Computed values

Calculations on TiO2 (P63/mmc) with PBEsol yield a conduction-band effective mass of 0.99 m_0. In experiments on TiO2 (anatase, I41/amd), the electron mass is 1 m_e (smallest effective mass, slightly oxygen-deficient).
Calculations on CdAg₂SiSTe₃ (Cm) with PBEsol yield a conduction-band effective mass of 0.08 m_0.
Calculations on HgLi₂GeS₂Se₂ (Fmm2) (+2% biaxial strain in the (001) plane, other dimensions held) with SCAN+rVV10 yield a conduction-band effective mass of 0.18 m_0.
With PBEsol, we obtain for Rb2ZrClBr5 (I4mm) (remark: doubtful) a conduction-band effective mass of 1.36 m_0.
With HSE06+D3, we obtain for urea phase I (CH₄N₂O) (at 1 GPa) a conduction-band effective mass of 0.78 m_0.
With HLE17, we obtain for Hg₂CdMgSe₄ (R3m) a conduction-band effective mass of 0.08 m_0.
Calculations on Al₆TeSe₂S₃ (P3m1) with r2SCAN+D3(BJ) yield a conduction-band effective mass of 0.55 m_0.
Calculations on NaIBr₂ (R-3m) with HSE06 yield a conduction-band effective mass of 0.43 m_0.